{"compound": "PtSeS", "space_group": "R-3m, no. 166", "method": "r2SCAN+rVV10", "electron DOS effective mass [m_0]": 1.1, "effective conduction band density of states (300 K) [cm⁻³]": 3e+19, "energy difference between the first and second conduction bands [eV]": 0.58, "hole effective mass [m_0]": 1.1, "hole density-of-states effective mass [m_0]": 4.6, "hole effective density of states (Nv) at 300 K [cm⁻³]": 2.5e+20}
{"compound": "PrCo2B2C", "space_group": "I4/mmm, no. 139", "method": "r2SCAN meta-GGA", "closest B–C contact distance [Å]": 1.51, "closest Co–B contact distance [Å]": 2.12, "closest Pr–C contact distance [Å]": 2.59}
{"compound": "ordered Mg0.25Zn0.75Se", "space_group": "I-42m, no. 121", "method": "r2SCAN meta-GGA", "electron occupation of the 3d subshell per zinc atom": 10, "centre of gravity of the occupied Zn 3d states with respect to the top of the valence band [eV]": -6.18, "electron occupation of the 4p subshell per selenium atom": 5.2, "centre of gravity of the occupied Se 4p states with respect to the top of the valence band [eV]": -2.15}
{"compound": "FeGa2GeO6", "space_group": "C2/c", "method": "r2SCAN+U", "elastic constant C46 [GPa]": 14.7}
{"compound": "NbSe4", "space_group": "P4/mcc, no. 124", "method": "r2SCAN meta-GGA", "interband contribution to ε_2 at 0.5 eV": 13, "interband contribution to ε_2 at 0.75 eV": 2.8, "interband contribution to ε_2 at 1 eV": 1.3, "interband contribution to ε_2 at 1.25 eV": 3.0, "interband contribution to ε_2 at 1.5 eV": 11, "interband contribution to ε_2 at 2 eV": 10}
{"compound": "Sc2(SO4)3", "space_group": "R-3c, no. 167", "method": "r2SCAN meta-GGA", "in-plane (ab) hole effective mass [m_0]": 2.9, "hole effective mass along the c axis [m_0]": 7.4}
{"compound": "Sr2PdInO6", "space_group": "P21/c, no. 14", "method": "r2SCAN meta-GGA", "N(E_F) [per eV per atom]": 0.54}
{"compound": "InSnF5", "space_group": "Immm, no. 71", "method": "r2SCAN meta-GGA", "electron band mass [m_0]": 0.66}
{"compound": "Cr2(SO4)3", "space_group": "R-3", "method": "r2SCAN+U", "V_zz at the S nucleus [×10²¹ V/m²]": 1.41, "sulfur electric field gradient (EFG) asymmetry parameter": 0.39, "S quadrupolar coupling constant C_Q (absolute value) [MHz]": 2.36, "highest-frequency S NQR line [MHz]": 1.21}
{"compound": "YNb2O5N", "space_group": "P1, no. 1", "method": "r2SCAN meta-GGA", "average Bader volume of Y [Å^3]": 12.1, "average Bader volume of Nb [Å^3]": 9.5, "average Bader volume of O [Å^3]": 13.1, "average Bader volume of N [Å^3]": 13.9}
{"compound": "MnPt14Cu", "space_group": "P4/mmm, no. 123", "method": "r2SCAN meta-GGA", "average partial charge on manganese by Bader partitioning [e]": 1.13, "average partial charge on platinum by Bader partitioning [e]": -0.12, "average partial charge on copper by Bader partitioning [e]": 0.50}
{"compound": "ZnNiP2O7", "space_group": "P21/c", "method": "r2SCAN+U", "average partial charge on zinc by Bader partitioning [e]": 1.45, "average partial charge on nickel by Bader partitioning [e]": 1.45, "average partial charge on phosphorus by Bader partitioning [e]": 3.89, "average partial charge on oxygen by Bader partitioning [e]": -1.53}